DFT results

zinc-blende AlP [F-43m], Ta on Al's site, neutral, 2 unpaired electrons / r²SCAN / d_Ta–P (4 nearest P): 2.44 Å / Ta–P bond-stretching force constant (4 nearest P neighbours): 9.5 eV/Å²